Simulation summary

| Compound | Symmetry | Case | Functional | Calculated energy gap [eV] |
|---|---|---|---|---|
| C₂Cl₄N₃P | Cmcm | external pressure of 1 GPa | LC-ωPBE | 10.88 |
| Ni₄In | Imma | - | DFT (LDA) | 0.00 |